orthorhombic yttrium sesquisulfide (Y2S3) (Pbcn, orthorhombic)
functional: r2SCAN+rVV10
bulk elastic modulus: 78 GPa

Gd8Sc8W7TeO48 (P1)
functional: Meep, on r2SCAN with the gap of HSE06
wire-grid PER at 193 nm: 39.5 dB
wire-grid transmission for the passed polarisation at 193 nm: 29 %

NdNbO4 (C2/c)
functional: HSE
remark: 4f levels left out
calculated electronic band gap: 5.3 eV

thiospinel Rh2CoS4 (Fd-3m, cubic)
functional: r2SCAN+rVV10
heat of formation: -0.6 eV atom⁻¹

rhombohedral TmNaO2 (R-3m, rhombohedral)
functional: r²SCAN
remark: 4f moments left out
total magnetic moment per atom: 0.0 μ_B/atom

Pt3SnO8 (P21/c)
functional: r2SCANh
total magnetic moment per atom: 0.0 μ_B/atom

ZnGa12O19 (R-3)
functional: r²SCAN
density ρ: 5.98 g/cm3
decomposition energy (negative if stable): 30 meV/atom
E_coh: 4.84 eV atom⁻¹

BeAlAsTe (P3m1), temperature: 300, grain: 20
functional: Boltzmann equation in PET-MAD, on a structure that the potential relaxed and DFT didn't
off-diagonal share of the lattice thermal conductivity at room temperature in an MLIP-based BTE calculation: 0.02 %
4-phonon scattering normalised by total scattering for heat-transporting modes at room temperature (phonon Boltzmann equation, MLFF): 10.5 %
cutoff MFP giving half of the total lattice thermal conductivity at room temperature by the BTE with a machine-learned force field: 172.6 nm
lattice thermal conductivity along the a axis at room temperature from the Boltzmann transport equation with a machine learning interatomic potential: 53.44 W/(m K)
BTE-calculated LTC along the b axis at room temperature using a machine-learning force field (MLFF): 53.44 W/(m K)
MLIP-based BTE lattice thermal conductivity along c at room temperature: 36.14 W/(m K)

orthorhombic Bi2SnNa3 (Pmma, orthorhombic)
functional: r2SCAN+rVV10
heat of formation: -0.3 eV atom⁻¹

cubic InPo (Pm-3m, cubic)
functional: r2SCAN+rVV10
density ρ: 8.85 g/cm3
decomposition energy (negative if stable): 259 meV/atom
E_coh: 2.58 eV atom⁻¹
Fermi-level density of states: 0.67 per eV per atom

CaNiC (P42/mmc)
functional: r²SCAN
total magnetic moment per atom: 0.0 μ_B/atom

hexagonal CuLa2Ge3 (P-6m2, hexagonal)
functional: r²SCAN
relative width of the superconducting gap distribution on the Fermi surface in r2SCAN, with any spin-orbit coupling correction: 115 %
r2SCAN London penetration depth λ_L in the clean limit, including any SOC correction: 75 nm
ξ_clean (r²SCAN, incl. spin-orbit coupling correction, if any): 101 nm
product λ⟨ω²⟩ of EPC constant and mean square phonon frequency in r2SCAN, with any SOC correction: 112 meV²
r2SCAN logarithmically averaged phonon energy ħω_log, with the spin-orbit coupling correction if any: 6.2 meV